Formula	Space group	Functional	Remark	Electron effective mass [electron masses]
Pb6S5Te	C2/m	r2SCAN+rVV10	doubtful	0.17
SrMgOTe	P6<sub>3</sub>mc	r²SCAN	-	0.31
Cs2KNaOI2	Immm	LDA	-	0.33
Li2LaBiTe4	P2/m	HSE	-	0.25
ZnCdSi2P3As	P1	r²SCAN	doubtful	0.43
RbCdIrI<sub>3</sub>BrCl<sub>2</sub>	P1	GGA-PBEsol	-	1.34
InGaAl3P5	R3m	GGA-PBEsol	-	0.35
strontium chromate(VI)	I4<sub>1</sub>/amd	mBEEF	-	1.59
NaYAs<sub>2</sub>O<sub>7</sub>	C2	r²SCAN	-	0.51
Sr<sub>6</sub>S<sub>5</sub>Se	C2/m	GGA-PBEsol	doubtful	0.40
Li<sub>4</sub>SrBi<sub>2</sub>	R-3m	BEEF-vdW	-	0.33
Ca<sub>6</sub>Se<sub>3</sub>TeS<sub>2</sub>	C2/m	GGA-PBEsol	doubtful	0.38
B<sub>4</sub>NP<sub>2</sub>As	Cm	r²SCAN	-	0.37
ordered Mg<sub>0.2</sub>Zn<sub>0.8</sub>S<sub>0.8</sub>Se<sub>0.2</sub>	Imm2	GGA-PBEsol	-	0.17
Ba<sub>3</sub>Zr<sub>2</sub>PbO<sub>9</sub>	P-3m1	WC	-	0.65
ordered Mg<sub>0.125</sub>Cd<sub>0.875</sub>S	P3m1	GGA-PBEsol	-	0.14